Calculated properties

At the ωB97M-V//r2SCAN+rVV10 level, the reaction O-Mo(NtBu)2(NMe2)* → O-MoH(NtBu)2* + MeN=CH2 (β-hydride elimination; following O-H* + Mo(NtBu)2(NMe2)2 → O-Mo(NtBu)2(NMe2)* + HNMe2; the grafted Mo is bonded to one O of the surface) on SiO₂(101) surface (α-cristobalite) bearing 4.9 OH/nm² as single silanols (surface supercell of 1.63 nm²) (remark: not checked against measurements) shows a forward activation energy of 2.15 eV, an E_b,rev referenced to the adsorbed products of 0.61 eV and an E_a,overall incl. desorption (largest energy increase from any state to a later one) of 2.15 eV.